{"formula": "the reaction CH3O* → HCHO* + H* on Mo(321)", "xc": "harmonic transition-state theory on RPBE//rev-vdW-DF2", "log10 of the rate constant of the forward reaction in s⁻¹ at 200 °C": 5.4, "log10 of the rate constant of the forward reaction in s⁻¹ at 300 °C": 6.6, "log10 of the rate constant of the forward reaction in s⁻¹ at 400 °C": 7.5, "log10 of the reverse rate coefficient in s⁻¹ per surface site at 300 °C, for unit coverages of the reacting species": 7.0}
{"formula": "the reaction Ru(C2H5)* + O* → Ru(CH3CH)* + OH* on Ru(10-11)", "xc": "harmonic transition-state theory on optB88-vdW//rev-vdW-DF2", "remark": "the same calculation in rev-vdW-DF2 missed its lab check on barriers; the barrier may be too low, as DFT didn't follow the whole path", "log10 of the forward reaction rate per site in s⁻¹ at unit coverages and 200 °C": -2.3, "log10 of the forward reaction rate per site in s⁻¹ at unit coverages and 300 °C": 0.3, "log10 of the forward reaction rate per site in s⁻¹ at unit coverages and 400 °C": 2.1, "log10 of the reverse rate coefficient in s⁻¹ per surface site at 300 °C, for unit coverages of the reacting species": 5.6}
{"formula": "decomposition step of surface-bound cyclic C(CH)CHCHCHCH to cyclic C(C)CHCHCHCH plus adsorbed H on Rh(211)", "xc": "harmonic transition-state theory on optB88-vdW//rev-vdW-DF2", "remark": "the same calculation in rev-vdW-DF2 missed its lab check on barriers", "log10 of the rate constant of the forward reaction in s⁻¹ at 200 °C": 11.3, "log10 of the rate constant of the forward reaction in s⁻¹ at 300 °C": 11.6, "log10 of the rate constant of the forward reaction in s⁻¹ at 400 °C": 11.8, "log10 of the reverse rate coefficient in s⁻¹ per surface site at 300 °C, for unit coverages of the reacting species": 7.4}
{"formula": "bond scission of adsorbed NCCN that gives CCN* and N* on iridium (211)", "xc": "harmonic transition-state theory on rev-vdW-DF2", "remark": "this method missed its lab check on barriers", "log10 of the rate constant of the forward reaction in s⁻¹ at 200 °C": 7.4, "log10 of the rate constant of the forward reaction in s⁻¹ at 300 °C": 8.4, "log10 of the rate constant of the forward reaction in s⁻¹ at 400 °C": 9.1, "log10 of the reverse rate coefficient in s⁻¹ per surface site at 300 °C, for unit coverages of the reacting species": 0.4}
{"formula": "the reaction Al(CH3)3Br* → Al(CH3)3* + Br* on Al/Sc-terminated Al3Sc(111)", "xc": "harmonic transition-state theory on optB88-vdW//rev-vdW-DF2", "remark": "the same calculation in rev-vdW-DF2 missed its lab check on barriers; an adsorbate has partly split", "log10 of the rate constant of the forward reaction in s⁻¹ at 200 °C": 11.8, "log10 of the rate constant of the forward reaction in s⁻¹ at 300 °C": 11.9, "log10 of the rate constant of the forward reaction in s⁻¹ at 400 °C": 12.0}
{"formula": "Al(CH₃CH(CH₂)CH₃)* → Al* + CH₃CH(CH₂)CH₃* on Al/Ir-terminated IrAl(110)", "xc": "harmonic transition-state theory on optB88-vdW//rev-vdW-DF2", "remark": "the same calculation in rev-vdW-DF2 missed its lab check on barriers; a much lower path may exist", "log10 of the rate constant of the forward reaction in s⁻¹ at 200 °C": -3.5, "log10 of the rate constant of the forward reaction in s⁻¹ at 300 °C": -0.7, "log10 of the rate constant of the forward reaction in s⁻¹ at 400 °C": 1.3, "log10 of the reverse rate coefficient in s⁻¹ per surface site at 300 °C, for unit coverages of the reacting species": 6.3}